Calculated properties

r2SCAN meta-GGA predicts that chromium incorporated on the copper sublattice in H2CuSe2O6 (P2_1/c, monoclinic) (substituted fraction x = 1/4) (remark: not the ground state) has a net spin magnetisation per cell of 5 μ_B.
HSE06 hybrid DFT predicts that copper incorporated on the cadmium sublattice (site 4 of 5) in Cd5ZnSTe5 (P3m1, trigonal) (substituted fraction x = 1/15) (remark: doubtful) has a net spin magnetisation per cell of 0.000 μ_B and a highest spin magnetic moment among all atomic sites of 0.000 μ_B.
r2SCAN+D3(BJ) predicts that a neutral yttrium vacancy (site 3 of 3) in Y6TaNbO14 (C2/m, monoclinic) (periodic cell with 44 atoms) has a net spin magnetisation per cell of 3 μ_B and a highest spin magnetic moment among all atomic sites of 0.819 μ_B.
r2SCAN meta-GGA predicts that a neutral tellurium vacancy (next to 3 Zr) in a sheet of Zr2VTe6 (periodic cell with 27 atoms) (remark: doubtful) has a net spin magnetisation per cell of 6.094 μ_B.
BLYP gives silver incorporated on the magnesium sublattice in ilmenite MgTiO3 (substituted fraction x = 1/8) a net spin magnetisation per cell of 1 μ_B and a highest spin magnetic moment among all atomic sites of 0.400 μ_B.
r2SCAN meta-GGA predicts that Ga substituting for Ge in NiIn2GeO6 (R3) (1 in 4) has a net spin magnetisation per cell of 7 μ_B and a highest spin magnetic moment among all atomic sites of 1.676 μ_B.
r2SCAN meta-GGA gives a neutral Sc vacancy (next to 5 Br and 1 Ni) in Sc7NiBr12 (R-3) (40-atom cell) a net spin magnetisation per cell of 1 μ_B and a highest spin magnetic moment among all atomic sites of 0.467 μ_B.
r2SCAN+rVV10 predicts that a neutral selenium vacancy (next to 2 Sn and 1 Ti) in a sheet of TiSnS3Se (periodic cell with 36 atoms) has a net spin magnetisation per cell of 2 μ_B and a highest spin magnetic moment among all atomic sites of 0.487 μ_B.
r2SCAN meta-GGA predicts that tellurium incorporated on the chlorine sublattice (6-fold site) in CsLiCl2 (P4/nmm, tetragonal) (substituted fraction x = 1/16) has a net spin magnetisation per cell of 1 μ_B and a highest spin magnetic moment among all atomic sites of 0.519 μ_B.
AM05 predicts that tungsten incorporated on the tin sublattice in alpha-PbO2-type SnO2 (substituted fraction x = 1/8) (remark: doubtful: the moment doesn't fit the electron count, so bands are partly filled on this k-mesh) has a net spin magnetisation per cell of 1.622 μ_B and a highest spin magnetic moment among all atomic sites of 1.253 μ_B.
GGA-PBEsol gives indium incorporated on the gallium sublattice in NiGaAlO4 (Imma, orthorhombic) (substituted fraction x = 1/4) (remark: not the ground state) a net spin magnetisation per cell of 8 μ_B and a highest spin magnetic moment among all atomic sites of 1.550 μ_B.
r2SCAN+D3(BJ) gives a neutral oxygen vacancy in RbVOBr4 (C2, monoclinic) (periodic cell with 28 atoms) a net spin magnetisation per cell of 2 μ_B.
BEEF-vdW predicts that tungsten incorporated on the plutonium sublattice in NaCl-type PuBi (substituted fraction x = 1/16) (remark: doubtful) has a net spin magnetisation per cell of 78.65 μ_B.
vdW-DF2 predicts that scandium incorporated on the bismuth sublattice in MgBi2O6 (P4_2/mnm, tetragonal) (substituted fraction x = 1/8) (remark: doubtful: the moment doesn't fit the electron count, so bands are partly filled on this k-mesh) has a net spin magnetisation per cell of 0.889 μ_B and a highest spin magnetic moment among all atomic sites of 0.268 μ_B.
DFT-LDA gives copper incorporated on the manganese sublattice in K2MnSe2 (Ibam, orthorhombic) (substituted fraction x = 1/6) (remark: not the ground state) a net spin magnetisation per cell of 24 μ_B and a highest spin magnetic moment among all atomic sites of 4.291 μ_B.
WC gives silicon incorporated on the arsenic sublattice (site 2 of 2) in a sheet of As2O3 (substituted fraction x = 1/8) a net spin magnetisation per cell of 1 μ_B and a highest spin magnetic moment among all atomic sites of 0.691 μ_B.